Task: estimate the PET-OMat-S (machine-learned potential) result for ordered Ge$_{0.4}$Si$_{0.6}$ in R3m.
Answer: lattice thermal conductivity at room temperature, averaged over x, y and z 65.33 W/(m·K), in-plane (⊥ c) lattice thermal conductivity at room temperature 72.95 W/(m·K), κ$_{L}$ along the c axis at room temperature 50.08 W/(m·K) and directionally averaged lattice thermal conductivity at room temperature without isotope scattering 76.63 W/(m·K)